Computed values

host Hf-O bond close to the interface of an amorphous HfO2 film on amorphous InGaZn4O7, 1.7 Å into the amorphous HfO2 from interface 2, total charge 0, reaction: among the atoms of Hf-O + HF, a step that breaks In-F, Zn-F, Hf-O, Hf-O and O-H and forms Zn-O, O-H, Hf-F and Hf-F by r2SCAN+rVV10 (remark: one path at one site in one model; a more direct path may be much lower; may include a change elsewhere in the stack; not checked against measurements) -> apparent activation energy relative to the separated neutral site and gas-phase HF 1.13 eV
host In-O bond close to the interface of an amorphous Al2O3 film on amorphous In3GaZn2O8, 1.7 Å into the amorphous In3GaZn2O8 from interface 1, total charge 0, reaction: among the atoms of In-O + HF, a step that breaks In-O, Zn-O, O-Al and O-H and forms Ga-F, In-O, In-O and O-H by r2SCAN+rVV10 (remark: one path at one site in one model; a more direct path may be much lower; not checked against measurements) -> apparent activation energy relative to the separated neutral site and gas-phase HF 0.51 eV
host Al-O bond close to the interface of an amorphous Al2O3 film on amorphous InGaZn4O7, 1.3 Å into the amorphous Al2O3 from interface 2, total charge 0, reaction: among the atoms of Al-O + HF, a step that breaks Ga-O, In-O, Zn-F, Zn-O, O-Al, O-H, Al-O and Al-O and forms In-O, Zn-O, O-Al, O-H, O-Al, Al-O, Al-F and Al-F by RPBE (remark: one path at one site in one model; a more direct path may be much lower; more than one step, with one saddle converged; not checked against measurements) -> apparent activation energy relative to the separated neutral site and gas-phase HF 2.42 eV
host Ga-O bond close to the interface of an amorphous HfO2 film on amorphous InGaZnO4, 1.4 Å into the amorphous InGaZnO4 from interface 1, total charge 0, reaction: among the atoms of Ga-O + HF, a step that breaks Ga-O, In-O, In-O, In-O, In-F, In-O, In-O, Zn-O, Zn-O, O-Hf, O-Hf and Hf-O and forms Ga-F, Ga-O, Ga-O, Ga-O, In-O, In-O, In-O, In-O, Zn-O, O-Hf, Hf-O, Hf-O and Hf-H by HSE06 hybrid DFT (remark: one path at one site in one model; a more direct path may be much lower; may include a change elsewhere in the stack; not checked against measurements) -> apparent activation energy relative to the separated neutral site and gas-phase HF 0.48 eV
oxygen vacancy near the a-SiO2/a-InGaZnO4 interface (model 2), 1.8 Å into the amorphous SiO2 from interface 1, total charge 0, reaction: Si-Si + HF → Si-F + H-Si by HISS (remark: one path at one site in one model; may include a change elsewhere in the stack; not checked against measurements) -> apparent activation energy relative to the separated neutral site and gas-phase HF 0.92 eV, energy of the final state with respect to the neutral site plus free HF -3.32 eV
host Ga-O bond close to the interface of an amorphous HfO2 film on amorphous InGa3Zn2O8, 2.2 Å into the amorphous InGa3Zn2O8 from interface 1, total charge 0, reaction: Ga-O + HF → Ga-F + H-O by HISS (remark: one path at one site in one model; the bonds that change differ from those named; an end point may not be fully relaxed; more than one step, with one saddle converged; not checked against measurements) -> apparent activation energy relative to the separated neutral site and gas-phase HF 0.52 eV
host Hf-O bond close to the interface of an amorphous HfO2 film on amorphous In2O3, 2.0 Å into the amorphous HfO2 from interface 1, total charge 0, reaction: among the atoms of Hf-O + HF, a step that breaks O-H and forms O-H by r2SCAN meta-GGA (remark: one path at one site in one model; a more direct path may be much lower; not checked against measurements) -> apparent activation energy relative to the separated neutral site and gas-phase HF -0.34 eV
normal Ge-Ge bond near the interface between Ge(001) and GeO2, 1.1 Å into the Ge from interface 1, total charge 0, reaction: Ge-Ge + HF → Ge-F + H-Ge by RPBE (remark: one path at one site in one model; more than one step, with one saddle converged; not checked against measurements) -> apparent activation energy relative to the separated neutral site and gas-phase HF 2.75 eV